First-principles data

amorphous Si2N2O (1.7 NH2/nm², 3.4 OH/nm², 3.4 NH/nm²), reaction O-H* + Ru(tmm)(CO)3 → O-Ru(CO)3(tmm·H)* (Ru(tmm)(CO)3 = tricarbonyl(trimethylenemethane)ruthenium), supercell area of 1.18 nm² / ωB97M-V//r²SCAN+rVV10 (remark: not checked against measurements; its edge-sharing tetrahedra may be unusually reactive; one patch of a glass that a learned potential made; the slab has a lower form) / reaction energy to the adsorbed products, relative to the separated reactants: -0.61 eV
bond scission in Ta(NH2)Cl* to give TaCl* and NH2* on the N-terminated ε-TaN(10-11) slab / r²SCAN+rVV10//rev-vdW-DF2 (remark: this method puts whole depositions too far uphill) / reaction energy relative to isolated adsorbed species, without coadsorbate interactions: -0.05 eV
HfF4(100) surface with one added formula unit of HfF4, reaction Hf* + 4 F* + 3 HBr(g) → HfFBr3(g) + 3 HF(g) at the added Hf atom (originally bonded to 6 F), cell area 1.52 nm² / RPBE//r²SCAN+rVV10 (remark: r2SCAN+rVV10 missed its lab check on which materials etch) / ΔE_overall per atom removed: 0.56 eV
W [Pm-3n], shear displacement by [100] across the (001) plane, interplanar spacing 1.26 Å at the slip plane / r2SCAN (remark: not checked against measurements) / unstable stacking fault energy γ_usf with relaxation only normal to the slip plane: 3643 mJ/m² / normalised shear displacement at the peak of the γ-line, out-of-plane relaxation only: 0.5 / τ_max (relaxed only along the normal): 29.97 GPa
F at the (10-12)[1-210] symmetric tilt grain boundary in hcp Ru, occupying Ru lattice sites, 5.84 solutes per nm² / PBEsol + Landauer transport (remark: the same calculation in r2SCAN missed its lab check on pure metals' clean boundaries; the solute changed the boundary's structure) / added area-specific resistance vs. the undoped boundary: 0.158 fΩ m² / specific resistance: 0.701 fΩ m² / average probability of electron reflection: 54.8 % / Landauer conductance divided by cross-sectional area: 0.7825 ×10¹⁵ S/m²
Sc-terminated ScSi(010) with one Si atom 2.1 Å below the surface replaced by N, axes c < a < b / RPBE on rescaled rev-vdW-DF2 geometries (remark: the same calculation in rev-vdW-DF2 missed its lab check on pure metals; run without spin, though it may be magnetic) / substitution energy of N for Si (N referenced to gas-phase NH3 minus 3/2 H2, Si to solid Si): 1.75 eV / ΔE_seg (this site minus the equivalent site at 5.4 Å depth): -0.33 eV
perovskite superlattice with SrTiO3 and BaTiO3 layered parallel to the (110) plane, 1 and 1 cation planes in turn, stress-free, space group Pm, pseudocubic axes a ≤ b, single domain at 0 K and fixed strain / r²SCAN+rVV10 with PBEsol's Born charges and ε∞ (remark: this method missed its lab check; the cell is polar, so this may be a frozen ferroelectric's response; omits the quantum motion that keeps real SrTiO3 non-polar) / dielectric constant perpendicular to the layers from a finite difference between ±1 MV/cm: 70.4 / polarization induced by 1 MV/cm (normal to the layers, in the stiffer sense): 4.72 μC/cm² / energy density stored at 1 MV/cm (normal to the layers, in the stiffer sense): 2.25 J/cm³ / polarization induced by 1 MV/cm (normal to the layers, in the softer sense): 7.56 μC/cm² / energy density stored at 1 MV/cm (normal to the layers, in the softer sense): 4.28 J/cm³
(111) surface of iridium with 25% of its fcc hollows occupied by oxygen in a 2×2 superstructure, surface Ir atom (bonded to H and 9 Ir; 1.2 Å below the adsorbate-free surface's top heavy atom; one of 2 alike) beside intact adsorbed HfCp(NMe2)3, coverage 0.98 × 10¹⁴ cm⁻² / RPBE ΔSCF on r²SCAN+rVV10 geometries (remark: its lab check passed, but had no case like this) / Ir 4f7/2 BE (vs. EF, one-point calibration to experiment): 60.37 eV / Ir 4f7/2 core-level shift with respect to the substrate line: -0.44 eV
interstitial O at the Σ5 (210)[001] symmetric tilt grain boundary in fcc Cu, 0.14 nm² of GB area per O atom, stretched perpendicular to the GB plane at 0 K, in-plane lattice parameters fixed, bicrystal of 30 sites, 3.6 Å minimum width, GBs 12 Å apart, strain measured from the undoped bicrystal length, tension taken as positive / RPBE (remark: a rearranged structure's, as it has already given way in part) / σnn(ε = 6%): 0.5 GPa / σnn(ε = 9%): 4.4 GPa / σnn(ε = 12%): 7.3 GPa
diffusion of the Al vacancy along the Σ7 (321)[-111] symmetric tilt grain boundary in CsCl-type RuAl / RPBE (remark: not checked against measurements; not relaxed in its magnetic state) / defect segregation energy, E_seg, from the RuAl bulk to the boundary (negative for attraction): -1.41 eV
monoclinic ZrO2 [P21/c], interstitial N, charge +2, spin 1/2, about C1 symmetry, nucleus: O with 1 N at 1.35 Å and 3 Zr at 2.24 to 2.46 Å, 1.35 Å from the atom with the most spin / DD-PBE0 on HSE06 geometries / ¹⁷O hyperfine coupling (Axx + Ayy + Azz)/3: -15.6 MHz / uniaxial hyperfine constant b of the oxygen-17 nucleus (A∥ = a + 2b): -26.8 MHz / electric quadrupole interaction constant eQV_zz/h of O-17: -11.4 MHz / spin-up minus spin-down electron count in the atom's Voronoi cell: 0.142 electrons
cyclo[C(CCH2)CHCHCHCH] adsorbed on Ni-terminated δ-Ni2Si(100) (axes b < a < c) / rev-vdW-DF2 (remark: this method missed its lab check) / Ead (negative = bound): -3.00 eV / formation energy relative to CH4(g) and H2(g): 7.19 eV